DFT results

BaTa2Se5S (Cm) / LDA (remark: doubtful: it includes the strain energy of another functional's geometry) / energy of mixing from BaTa2S6 and BaTa2Se6 in the C2/m structure: 4.536 meV/atom
BaTa2Se3S3 (Cm) / HSE06 (remark: doubtful: the cell and its end members may not have kept one structure) / energy of mixing from BaTa2S6 and BaTa2Se6 in the C2/m structure: -5.888 meV/atom